Task: estimate the r²SCAN result for rhombohedral Sc$_3$TiC$_2$ [R$\bar{3}$m].
Answer: formation energy per atom -0.59 eV per atom

Q: What does r²SCAN give for a (11$\bar{2}$1)-oriented surface of h-ZrRuP [P$\bar{6}$2m]?
A: The surface formation energy is 1.76 J m⁻².

Task: estimate the r²SCAN result for tetragonal Ta$_2$WAu [P4/nmm].
Answer: density ρ 17.97 g/cm^3, energy relative to the most stable decomposition products 37 meV/atom, cohesive energy 6.94 eV per atom and DOS at the Fermi level 0.40 per eV per atom

Task: estimate the HSE result for orthorhombic ZrTe$_2$ [Pnma].
Answer: theoretical band-gap energy 0.57 eV